{"compound": "the reaction MoI3* → MoI2* + I* on Mo(321)", "method": "harmonic transition-state theory on rev-vdW-DF2", "remark": "this method missed its lab check on barriers; a bond is so stretched that an adsorbate may be little more than its pieces", "lg(k_fwd/s⁻¹) at 200 °C": 11.5, "lg(k_fwd/s⁻¹) at 300 °C": 11.6, "lg(k_fwd/s⁻¹) at 400 °C": 11.6}
{"compound": "clean In₂O₃(111) (bixbyite, space group Ia-3)", "system": "Mo atom (in ClMoO2; bonded to 2 O and Cl, and to O of the surface) of the adsorbed product of the step MoO2Cl2 → MoO2Cl* + Cl*, surface coverage 0.56 nm⁻²", "method": "r2SCAN on r2SCAN+rVV10 geometries", "remark": "the product may have lower forms", "ground-state Bader charge of Mo [e]": 2.58}
{"compound": "aqueous cleavage of the Ti-N bond of Ti(OH)3-NHTi(OH)3 (a cluster model of the oxidised surface of a nitride of Ti) by HO2⁻ (keeping its O-O bond)", "system": "3 additional explicit water molecules, 1 M etchant, pathway in which the metal first binds the incoming group", "method": "ωB97M-V/SMD//B3LYP-D4", "remark": "this method missed its lab check; the change with temperature is unreliable; a lower path may exist; the metal has fewer neighbors than in many solids, so may react far more easily than its film; the metal may hold too few waters; ωB97M-V's barriers on metals are below measured ones; forms with a further bridge, which can be much lower, were left out", "maximum Gibbs energy rise from the reactants or any on- or off-path minimum to a later transition state at 80 °C [kJ mol⁻¹]": 38.0, "log10 of the Eyring rate constant per bond (s⁻¹) at 80 °C and 1 M etchant": 7.2}
{"compound": "InGaZnO₄ in the amorphous state", "system": "In atom (neighbours O at 2.05, 2.11, 2.11, 2.21 and 2.38 Å; nearest metal Ga at 3.02 Å; 2.8 Å from the defect) at an O vacancy holding one H (charge 0; as H on metal; the missing O was bonded to 3 In and 1 Zn; nearest metals In at 2.1 Å, Zn at 2.3 Å, In at 2.5 Å, In at 2.8 Å and Ga at 3.0 Å)", "method": "LAK on r2SCAN geometries", "remark": "a learned potential made the glass; this form is never the stable one in HSE06", "s-orbital spin population in the atom's PAW sphere [electrons]": 0.004, "atomic p spin population (PAW sphere) [electrons]": 0.003, "on-site d spin population (PAW sphere) [electrons]": 0.000}
{"compound": "ZrO2", "space_group": "Pca21", "system": "interstitial Mg", "method": "HSE06 hybrid DFT", "remark": "the carriers may be the host's own; a lower state may be missing; a further charge may be stable; this method missed its lab check", "maximum stable charge state, q_max [e]": 2, "q_min (lowest stable charge state) [e]": 0.00}
{"compound": "Σ11 (113) twin boundary in B20 CoSi", "method": "DFT (PBEsol)", "remark": "not checked against measurements", "W_sep (work of separation) [J/m^2]": 4.03}
{"compound": "single Au atom on unsupported 1H-phase MoSe₂ monolayer with one Mo atom removed", "system": "adsorption site, 80-atom periodic sheet", "method": "r2SCAN+rVV10", "HOMO energy relative to the vacuum level on the atom's side [eV]": -5.04, "lowest unoccupied eigenvalue aligned to the electrostatic vacuum potential on the atom's side [eV]": -4.63}
{"compound": "near-interfacial V_O defect containing 2 added H atoms, a-SiO₂ on a-InGaZnO₄", "system": "distance from interface 1 into the amorphous InGaZnO₄: 3.3 Å", "method": "TASK", "remark": "one site in one model; the glass itself may hold the carrier; the passivant doesn't stay bonded at the defect; includes a wider rearrangement of the stack; an unsure charge correction; the same calculation in HSE06 missed its lab check", "+4/+2 trap level above the valence band edge of amorphous InGaZnO₄ [eV]": 1.82}
{"compound": "monoclinic HfO2", "space_group": "P21/c", "system": "Si on Hf's site next to interstitial N, in its lowest form at each charge", "method": "HSE06 hybrid DFT", "remark": "not checked against measurements", "minimum eigenvalue of the elastic dipole tensor P(q = +1), electron chemical potential at the VBM (positive for a defect that expands the host) [eV]": -2.2, "elastic dipole P_mid (intermediate eigenvalue, positive for outward expansion of the crystal), charge +1, EF = VBM [eV]": 5.7, "maximum eigenvalue of the elastic dipole tensor Pij for q = +1 and EF = E_VBM (positive = expansive) [eV]": 9.7}
{"compound": "Al2 Au1", "space_group": "Fm3̄m", "system": "one N atom captured by the Au monovacancy, N coordination: 4 Al, incl. E_f(V_Au) vs. elemental Au, N source: NH₃, H₂ released", "method": "RPBE on rescaled r2SCAN geometries", "remark": "not checked against measurements", "E_sol (no ZPE) [eV]": 3.12, "ΔE_sol (with r2SCAN ZPE correction) [eV]": 2.69}
{"compound": "gas-phase dissociative ionization e⁻ + GaMe3(PMe3) → GaMe2(PMe3) + CH3⁺ + 2 e⁻", "method": "PBE0-D3(BJ)//ωB97X-D3(BJ)", "remark": "not checked against measurements", "thermodynamic energy threshold E_thr at 0 K [eV]": 13.12}
{"compound": "thermal (plasma-free) ALD of Ru on Ru(0001), RuO₄ + HCOOH chemistry", "system": "doses: 10 Pa for 2 s then 100 Pa for 10 s, with 5 s purges", "method": "a mean-field microkinetic model on rev-vdW-DF2 (worse than guessing on published processes)", "remark": "this model missed its lab check; self-limited growth", "net Ru GPC at 300 °C [atoms/nm²]": 2.7, "net Ru GPC at 400 °C [atoms/nm²]": 2.0}
{"compound": "Al", "space_group": "Fm3̄m", "system": "[011]-oriented step edge on the (100) face, stepped (3 1̄ 1) face without reconstruction, monolayer steps, 4.3 Å terrace width, 10-coordinate Al atom counting bonds up to 3.41 Å", "method": "DFT (PBEsol)", "displacement u⊥ from the bulk lattice site (normal to the vicinal plane, positive outwards) [Å]": 0.08, "average bond length change relative to bulk [%]": 0.4}
{"compound": "H at the asymmetric grain boundary (Σ75, 52.2°, (3 4̄ 0)/(2 1̄1 10)) in face-centered cubic Cu", "system": "lowest-energy configuration from the search, coverage 2.09 nm⁻²", "method": "r2SCAN meta-GGA", "remark": "the solute changed the boundary's structure; may depend on the cell's size", "minimum H–Cu separation [Å]": 1.70, "avg. Bader charge (H solutes) [e]": -0.30, "average volume of Voronoi cells centered on H solute atoms [Å3]": 8.2}
{"compound": "Si(100)-(2×1), with one Cl on each dimer atom", "system": "reacted SiH2I2 (split into ClH2ISi (with Cl from the slab, with no bond to the surface) and I (on Si)), coverage 0.85 per nm²", "method": "r2SCAN on r2SCAN+rVV10 geometries", "remark": "other products may be lower", "change in the vacuum energy level from the adsorbate-free to the adsorbate-covered surface [eV]": -0.23}
{"compound": "amorphous multicomponent oxide with In, Ga and Zn cations in a mole ratio of 2:1:1", "system": "O atom (bonded to 1 In, 1 Ga and 1 Zn; 2.75 Å from the defect) at an O vacancy holding two H (charge +2; as one H on metal and a hydroxyl; the missing O was bonded to 2 Ga and 1 Zn; nearest metals Ga at 1.8 Å, Ga at 1.9 Å, Zn at 2.1 Å, Ga at 2.5 Å and Ga at 3.7 Å)", "method": "HSE06 on r2SCAN geometries", "remark": "such values missed their lab check; a learned potential made the glass", "nuclear quadrupole coupling constant C_Q of ¹⁷O [MHz]": 5.05}
{"compound": "SiH3Br adsorbed on Si-terminated tetragonal MoSi2(112)", "method": "r2SCAN+rVV10//rev-vdW-DF2", "remark": "the same calculation in rev-vdW-DF2 missed its lab check", "adsorption energy (negative values indicate binding) [eV]": -0.41, "formation energy E_f with respect to gaseous SiH₄, HBr and H₂ [eV]": -1.19}
{"compound": "amorphous In-Zn mixed oxide with a molar In-to-Zn ratio of 5:1", "system": "O atom (bonded to 4 In at 2.13 to 2.25 Å), no defects, quench #1", "method": "r2SCAN meta-GGA", "remark": "such values missed their lab check; a learned potential made the glass", "nuclear quadrupole coupling constant C_Q of ¹⁷O [MHz]": -1.36, "quadrupolar asymmetry parameter ηQ": 0.56}
{"compound": "rutile GeO₂", "system": "Zn at the Ge position (ZnGe), charge -2, atom: O with 2 Ge at 1.81 Å and 1 Zn at 2.00 Å, 2.0 Å from the defect", "method": "PBEsol ΔSCF on r2SCAN geometries", "remark": "such values missed their lab check", "ΔEB(O 1s) relative to the perfect crystal [eV]": -1.46}
{"compound": "reaction Co(acac)* + H* → Co* + Hacac* on Co(0001)", "system": "Hacac: acetylacetone (enol), acac: acetylacetonate", "method": "optB88-vdW//rev-vdW-DF2", "remark": "this method puts whole depositions too far uphill", "energy of reaction with all species adsorbed separately [eV]": 0.76}
{"compound": "gaseous Cu(hfac)", "system": "name: (hexafluoroacetylacetonato)copper", "method": "ωB97M-V//ωB97X-D3(BJ)", "C 2p AO contribution to the excess-electron MO (optimized anion) [%]": 59, "O 2p AO contribution to the excess-electron MO (optimized anion) [%]": 30, "F 2p AO contribution to the excess-electron MO (optimized anion) [%]": 4, "share of the attached electron's orbital in the relaxed anion not accounted for by the isolated atoms' occupied shells [%]": 4, "root-mean-square (RMS) radius of the orbital occupied by the extra electron in the geometry-optimized anion [Å]": 2.0}
{"compound": "wz-Al₀.₇₅Sc₀.₂₅N with a cation-site Lu concentration of 2.08%", "system": "fully relaxed, one Al₃₅Sc₁₂LuN₄₈ SQS, uniform switching through the layered hexagonal (P6_3/mmc) structure", "method": "DFT (PBEsol)", "remark": "the same calculation in r2SCAN+rVV10 missed its lab check; real films switch at far lower fields", "intrinsic Ec from the steepest slope of the path (forward) [MV/cm]": 13.3, "intrinsic coercive field from max. dE/dP along the path, backward switching [MV/cm]": 12.7}
{"compound": "single Cu adatom on free-standing pristine monolayer h-BN under 6% biaxial tensile strain", "method": "r2SCAN+rVV10", "remark": "not checked against measurements", "energy barrier for passing through the monolayer from the landing site [eV]": 3.78}
{"compound": "MoSe₂/H-WSTe heterobilayer (AbA CbC stacking, Janus layer S–W–Te, all listed bottom to top)", "system": "stacking listed bottom to top, anions in uppercase, layers strained to a common in-plane lattice constant", "method": "RPA@PBEsol on r2SCAN+rVV10 geometries", "remark": "not checked against measurements; sensitive to the layer spacing, which this method didn't relax", "E − E(AbA BaB) [meV per unit cell]": 11.49}